Computed values

Within DFT-PBEsol, the band of the antisymmetric C-H stretch of CH3 bonded to O (6 modes per cell) at the reacting site before the step O-Hf(OMe)3* + H2S → O-Hf(OMe)2(SH)* + MeOH (earlier: Hf(OMe)4 monomer binds at O-H and loses OMe as MeOH) on SiO<sub>2</sub>(101) (α-cristobalite, 4.9 single silanols/nm²) (A<sub>cell</sub> = 1.6 nm²) (remark: not checked against measurements; rough, from few k-points) is found to have an I<sub>IR</sub> per cell (in-plane, x + y) of 97 km/mol.
Within DFT-PBEsol, the band of the Si-Cl stretch of Cl bonded to Si (the higher in wavenumber of 2 such; one mode per cell) on Si(100)-(2×1) with the dangling bond of each dimer atom saturated by Cl (A<sub>cell</sub> = 1.2 nm²) (remark: not checked against measurements; rough, from few k-points) is found to have an I<sub>IR</sub> per cell (in-plane, x + y) of 0.0 km/mol.
The band of the symmetric N-H stretch of weakly hydrogen-bonded NH2 bonded to Si (2 modes per cell) at the reacting site after the step N-H* + Mo(NtBu)2(NMe2)2 → N-Mo(NtBu)2(NMe2)* + HNMe2 on β-Si<sub>3</sub>N<sub>4</sub>(0001) with NH<sub>2</sub> and NH coverages of 6.0 and 6.0 nm⁻² (A<sub>cell</sub> = 1.5 nm²) was studied in DFT-PBEsol (remark: not checked against measurements; the product may have lower forms; rough, from few k-points), where its I<sub>IR</sub> per cell (in-plane, x + y) equals 26 km/mol.